Simulation summary

At the HSE06 level, wurtzite-type Al0.75Sc0.25N with zinc substituted on 4.17% and hafnium on 4.17% of the cation sites (zero external stress, random alloy modelled by one Al32Sc12Hf2Zn2N48 SQS) shows a static permittivity perpendicular to c (at fixed strain) of 9.25 and a static permittivity along c (at fixed strain) of 12.58.